r2SCAN+rVV10 run on NiCuAuSe [Immm, no. 71] finished: computed Eg = 0.00 eV
r2SCAN run on TaSi [P-6m2, no. 187] finished: ΔHf = -0.25 eV/atom